DFT-r2SCAN predicts that Ge$_{2}$Ga$_{2}$Te$_{5}$ (P$\bar{3}$m1) has a N(E) within ~0.2 eV of E$_{F}$ of 0.370 states/eV per atom.
DFT-PBEsol predicts that Ga$_{3}$P$_{2}$Sb (P3m1) has a N(E) within ~0.2 eV of E$_{F}$ of 0.034 states/eV per atom.
DFT-PBE predicts that ordered Mn$_{3}$Sn$_{0.5}$Ge$_{0.5}$ (P4/mmm) (+0.5% [100] uniaxial strain) (remark: not the ground state) has a N(E) within ~0.2 eV of E$_{F}$ of 1.053 states/eV per atom, a near-E$_{F}$ spin polarization of -3.67 %, a maximum site-projected spin moment of 2.189 Bohr magnetons, an E$_{strain}$ of 0.070 meV/atom and a uniaxial stress (tension positive) of 0.744 GPa.
DFT (LDA) predicts that Si$_{2}$CGe (P$\bar{4}$m2) has a N(E) within ~0.2 eV of E$_{F}$ of 0.222 states/eV per atom, an avg. Fermi velocity v$_{F}$ of 5.223 10⁵ m/s, an elastic stiffness constant C$_{11}$ of 135.4 GPa, an elastic stiffness constant C$_{12}$ of 137.4 GPa, an elastic stiffness constant C$_{13}$ of 98.01 GPa and an elastic stiffness constant C$_{33}$ of 229.7 GPa.
DFT-PBEsol gives Ga$_{2}$NP (P3m1) a N(E) within ~0.2 eV of E$_{F}$ of 0.084 states/eV per atom.
DFT-PBEsol gives CdSnP2 (R3m) (-1.5% uniaxial strain along [0001]) a N(E) within ~0.2 eV of E$_{F}$ of 0.133 states/eV per atom, an E$_{strain}$ of 1.627 meV/atom and a uniaxial stress (tension positive) of -1.332 GPa.
DFT (LDA) predicts that a sheet of NbSSe has a N(E) within ~0.2 eV of E$_{F}$ of 0.887 states/eV per atom.
DFT-PBE predicts that Sc3YN (Pm-3m) (on the lattice of Sc3InN) has a N(E) within ~0.2 eV of E$_{F}$ of 1.494 states/eV per atom, a direction-averaged Drude plasma frequency of 4.288 eV and an orientationally averaged ρλ figure of merit of 8.085 10⁻¹⁶ Ω m².
DFT-PBEsol predicts that Sc$_{6}$CdB$_{2}$Sb (P4/mmm) (+2.4% [001] uniaxial strain) has a N(E) within ~0.2 eV of E$_{F}$ of 0.692 states/eV per atom, an E$_{strain}$ of 5.825 meV/atom and a uniaxial stress (tension positive) of 4.017 GPa.
DFT (LDA) predicts that ordered Sn$_{1.5}$Si$_{1.5}$C (P3m1) has a N(E) within ~0.2 eV of E$_{F}$ of 0.325 states/eV per atom.
DFT-PBE predicts that L12 lanthanum tristannide (Pm$\bar{3}$m) (remark: doubtful) has a N(E) within ~0.2 eV of E$_{F}$ of 0.603 states/eV per atom and an avg. Fermi velocity v$_{F}$ of 5.615 10⁵ m/s.
LAK gives MoGeSi (I4mm) a N(E) within ~0.2 eV of E$_{F}$ of 0.070 states/eV per atom.